Computed values

Task: estimate the PBEsol result for an Au-for-Ta substitution (Au_Ta) in fergusonite TaGdO4 (C2/c, no. 15) (1 in 4).
Answer: total magnetization of the cell 28 μB and highest spin magnetic moment among all atomic sites 6.856 μB

Q: What does r2SCAN give for a Pd-for-Ge substitution (Pd_Ge) in GeSb2Te4 (R3m, no. 160) (1 in 7) (remark: doubtful: the moment doesn't fit the electron count, so bands are partly filled on this k-mesh)?
A: The total magnetization of the cell is 1.75 μB and the highest spin magnetic moment among all atomic sites is 0.414 μB.

Task: estimate the r2SCAN+rVV10 result for a Fe-for-Mn substitution (Fe_Mn) in barium manganese fluoride (BaMnF4) (Cmc2_1, no. 36) (1 in 4) (remark: not the ground state).
Answer: total magnetization of the cell 19 μB and highest spin magnetic moment among all atomic sites 4.390 μB

Task: estimate the r2SCAN+D3(BJ) result for a neutral Ta vacancy (Vac_Ta) in tantalum vanadium oxide (Ta2VO6) (C2/m, no. 12) (36-atom cell).
Answer: total magnetization of the cell 7 μB and highest spin magnetic moment among all atomic sites 1.626 μB

Q: What does r2SCAN give for a Na-for-Ca substitution (Na_Ca) in PbFCl-type CaHCl (P4/nmm, no. 129) (1 in 8)?
A: The total magnetization of the cell is 1 μB and the highest spin magnetic moment among all atomic sites is 0.124 μB.

Task: estimate the LDA result for a Cd-for-In substitution (Cd_In) (site 4 of 5) in thallium indium sulfide (TlIn5S6) (P2_1/m, no. 11) (1 in 20) (remark: doubtful).
Answer: total magnetization of the cell 0.465 μB and highest spin magnetic moment among all atomic sites 0.043 μB

Task: estimate the PBEsol result for Br substituting for O in Sn2CN2O (Pccn) (1 in 8).
Answer: total magnetization of the cell 1 μB and highest spin magnetic moment among all atomic sites 0.065 μB

Task: estimate the PBEsol result for a neutral Se vacancy (V_Se) (site 3 of 4) in rubidium chromium tin selenide (RbCrSnSe4) (Pm, no. 6) (28-atom cell).
Answer: total magnetization of the cell 12 μB and highest spin magnetic moment among all atomic sites 2.928 μB

Q: What does TASK give for a Cd-for-Bi substitution (Cd_Bi) (site 1 of 2) in triclinic TaBiO4 (1 in 4)?
A: The total magnetization of the cell is 0.998 μB and the highest spin magnetic moment among all atomic sites is 0.202 μB.

Task: estimate the r2SCAN+D3(BJ)-ATM result for a neutral Sc vacancy (V_Sc) (site 1 of 2) in lanthanum scandium oxide (La3ScO6) (R-3, no. 148) (40-atom cell).
Answer: total magnetization of the cell 3 μB and highest spin magnetic moment among all atomic sites 0.253 μB

Task: estimate the PBEsol result for a P-for-O substitution (P_O) (site 1 of 2) in sodium manganese oxide (NaMn3O6) (C2/m, no. 12) (1 in 18).
Answer: total magnetization of the cell 25 μB and highest spin magnetic moment among all atomic sites 2.513 μB

Q: What does rVV10 give for a Sr-for-Mg substitution (Sr_Mg) in magnesium vanadium iodide (MgVI4) (R-3m, no. 166) (1 in 4)?
A: The total magnetization of the cell is 12 μB and the highest spin magnetic moment among all atomic sites is 2.796 μB.

Q: What does PBEsol give for an As-for-S substitution (As_S) in Cd3SSe2 (Cc, no. 9) (1 in 6) (remark: doubtful: the moment doesn't fit the electron count, so bands are partly filled on this k-mesh)?
A: The total magnetization of the cell is 0.528 μB and the highest spin magnetic moment among all atomic sites is 0.128 μB.

Q: What does r2SCAN give for a Sb-for-Se substitution (Sb_Se) (next to 2 Cd and 2 Mg) in Cd2MgSeTe2 (P1, no. 1) (1 in 6)?
A: The total magnetization of the cell is 1 μB and the highest spin magnetic moment among all atomic sites is 0.342 μB.

Q: What does WC give for Ga substituting for Si in Mg2SiO4 (P-3m1) (1 in 6)?
A: The total magnetization of the cell is 0.997 μB and the highest spin magnetic moment among all atomic sites is 0.179 μB.

Q: What does r2SCAN give for a Sb-for-Si substitution (Sb_Si) in wurtz-stannite Cu2MgSiS4 (1 in 4)?
A: The total magnetization of the cell is 1 μB and the highest spin magnetic moment among all atomic sites is 0.171 μB.

Q: What does PBEsol give for a neutral La vacancy (V_La) (site 3 of 4) in lanthanum bismuth oxide (La2BiO5) (C2, no. 5) (32-atom cell)?
A: The total magnetization of the cell is 1 μB and the highest spin magnetic moment among all atomic sites is 0.437 μB.

Task: estimate the HLE16 result for a neutral As vacancy (V_As) in Al2InNAs2 (I-4m2, no. 119) (30-atom cell).
Answer: total magnetization of the cell 1 μB and highest spin magnetic moment among all atomic sites 0.071 μB

Task: estimate the r2SCAN result for a neutral Ga vacancy (next to 4 N) in InGa2N2As (P3m1) (48-atom cell) (remark: doubtful).
Answer: total magnetization of the cell 1 μB

Q: What does WC give for a Se-for-N substitution (Se_N) (site 2 of 2) in β-NaFeO2-type MgSiN2 (12.5% Se)?
A: The total magnetization of the cell is 0.990 μB and the highest spin magnetic moment among all atomic sites is 0.300 μB.

Task: estimate the PBEsol result for a Sn-for-Sb substitution (Sn_Sb) in Al4As3Sb (I-42m, no. 121) (1 in 4) (remark: doubtful).
Answer: total magnetization of the cell 0.259 μB and highest spin magnetic moment among all atomic sites 0.065 μB

Task: estimate the WC result for a neutral Fe vacancy in SrLaFeSnO6 (Pc) (40-atom cell) (remark: not the ground state).
Answer: total magnetization of the cell 12 μB and highest spin magnetic moment among all atomic sites 3.258 μB

Q: What does WC give for V substituting for Cr in CrPO5 (Cc) (1 in 4)?
A: The total magnetization of the cell is 3 μB and the highest spin magnetic moment among all atomic sites is 0.959 μB.

Q: What does PBEsol give for the neutral Na self-interstitial (Na_i) in sodium strontium lanthanum bromide (NaSrLaBr6) (P3, no. 143) (27-atom cell) (remark: doubtful: the moment doesn't fit the electron count, so bands are partly filled on this k-mesh)?
A: The total magnetization of the cell is 0.781 μB and the highest spin magnetic moment among all atomic sites is 0.187 μB.

Task: estimate the TASK result for the neutral N self-interstitial (N_i) in strontium manganese nitride (Sr3MnN3) (Cmcm, no. 63) (28-atom cell).
Answer: total magnetization of the cell 1 μB and highest spin magnetic moment among all atomic sites 2.138 μB

Q: What does HSE12s give for a neutral Mn-on-Ir antisite defect (Mn_Ir) in MnIrPt2 intermetallic (P4/mmm, no. 123) (32-atom cell) (remark: doubtful: the run may have ended in a false, metastable or unconverged electronic or spin state)?
A: The total magnetization of the cell is 5.035 μB.

Q: What does HSE06 give for Si substituting for As (site 3 of 3) in U2Cu2As3O (P4/nmm) (8.33% Si)?
A: The total magnetization of the cell is 17.25 μB and the highest spin magnetic moment among all atomic sites is 1.985 μB.

Q: What does r2SCAN give for a neutral K vacancy (V_K) (3-fold site) in cubic BiKO3 (Pn-3, no. 201) (60-atom cell)?
A: The total magnetization of the cell is 1 μB and the highest spin magnetic moment among all atomic sites is 0.049 μB.

Q: What does r2SCAN+D3(BJ) give for a neutral vanadium vacancy (Vac_V) in VTe2H (R3m, no. 160) (28-atom cell) (remark: doubtful: the moment doesn't fit the electron count, so bands are partly filled on this k-mesh)?
A: The total magnetization of the cell is 2.714 μB and the highest spin magnetic moment among all atomic sites is 0.464 μB.

Task: estimate the r2SCAN+D3(BJ) result for a Pd-for-Sb substitution (Pd_Sb) (site 2 of 3) in SbTe (P-3m1, no. 164) (1 in 24) (remark: doubtful: the moment doesn't fit the electron count, so bands are partly filled on this k-mesh).
Answer: total magnetization of the cell 1.222 μB and highest spin magnetic moment among all atomic sites 0.452 μB

Q: What does SCAN+rVV10 give for V substituting for Ta (site 2 of 2) in 4Hb-TaSe2 (P63/mmc) (6.25% V) (remark: doubtful)?
A: The total magnetization of the cell is 3.412 μB.

Task: estimate the LDA result for a Hg-for-Tl substitution (Hg_Tl) in rubidium thallium iodide (RbTlI2) (R3m, no. 160) (1 in 7).
Answer: total magnetization of the cell 0.997 μB and highest spin magnetic moment among all atomic sites 0.426 μB